Calculated properties

RPBE on r2SCAN geometries run on ruthenium aluminide [Pm-3m, cubic], Cu in solid solution, Δμi ≤ 0 and vacancy E_f ≥ 0 as the only bounds on the rich limits, no limits from other compounds (remark: the same calculation in r2SCAN missed its lab check; this route is in doubt) finished: equilibrium Ea for Ru-vacancy-assisted diffusion from the ground-state site, Ru-rich = 3.65 eV, Q (V_Al mechanism, equilibrium, Ru-rich, from the most stable site) = 5.79 eV, Q (V_Ru mechanism, equilibrium, Al-rich, from the most stable site) = 2.39 eV, equilibrium Ea for Al-vacancy-assisted diffusion from the ground-state site, Al-rich = 9.59 eV